First-principles data

Compound, Symmetry, Method, Result
GaAlS3, R-3m, an optimally tuned hybrid (PBE-based), optimally tuned short-range exact-exchange fraction 34.0 %; ⟨r²⟩ − ⟨r⟩² of the Wannier function used for tuning 2.24 Å²
Rb7Al3O8, I-4m2, DFT (r2SCAN), magnetization M 0.00 μB per atom
Br6LuNa3, "C2, No. 5", r2SCAN+rVV10, magnetization M 0.00 μB per atom
WS2 doped to 10^19.7 cm⁻³ with niobium and grown at 800 °C with the anion chemical potential a fraction 1 of the way from the anion-poor to the anion-rich limit, -, VASP (PBEsol with hybrid band edges), log₁₀ of the free-hole density n_h in cm⁻³ 18.52; acceptor ionization energy 0.186 eV; log10 of the solid solubility limit in atoms/cm³ 20.35; supersaturation (μ − μ_sat) -0.343 eV
potassium tetrasilicate (K2Si4O9), "C2, No. 5", r2SCAN+rVV10, magnetization M 0.00 μB per atom
Be center in 10-nm-thick Ga18In18N36, -, VASP (HSE06 on PBE+U geometries), defect level (VBM = 0) 0.7542 eV; decimal logarithm of the non-radiative Shockley–Read–Hall lifetime -9.52 s; log₁₀ η_int at 10 A/cm² -2.52 %
Cd(IO3)2, Cc, r2SCAN+rVV10, magnetization M 0.00 μB per atom
CdZnSeS, R3m, r2SCAN+rVV10, V/N 23.7 Å³/atom